Calculated properties

r2SCAN run on KNaO in #65 finished: energy of mixing from K2O and Na2O in the P42/mnm structure = 16.03 meV/atom
PBEsol run on K5Na3O4 in Imm2 finished: energy of mixing from K2O and Na2O in the P42/mnm structure = 17.03 meV/atom